crystal; symmetry; case; method; result; expt.
V; Im-3m; at 4 GPa; DFT (PBEsol); "D(E) averaged from about 0.2 eV below to about 0.2 eV above E_F 1.671 states/eV per atom; mean magnitude of the group velocity on the Fermi surface 4.193 10⁵ m/s; unscreened plasma energy averaged over polarisation directions 8.612 eV; direction-averaged ρλ 3.302 10⁻¹⁶ Ω m²"; V (Im-3m) at ambient pressure: plasma energy 4.92 eV (from infrared Drude fit, optical)
4H-elemental silver; -; -; PBE+rVV10L; "D(E) averaged from about 0.2 eV below to about 0.2 eV above E_F 0.279 states/eV per atom; mean magnitude of the group velocity on the Fermi surface 13.45 10⁵ m/s"; -
cubic Sn3Y; Pm-3m, no. 221; lattice parameters set to YIn3 values; DFT (r2SCAN); "D(E) averaged from about 0.2 eV below to about 0.2 eV above E_F 0.504 states/eV per atom; mean magnitude of the group velocity on the Fermi surface 7.925 10⁵ m/s"; -
hexagonal ScP2; P6/mmm, no. 191; -; DFT (PBEsol); "D(E) averaged from about 0.2 eV below to about 0.2 eV above E_F 0.479 states/eV per atom; mean magnitude of the group velocity on the Fermi surface 8.124 10⁵ m/s; elastic modulus C11 134.5 GPa; elastic modulus C12 135.3 GPa; elastic modulus C13 50.67 GPa; elastic modulus C33 163.2 GPa"; -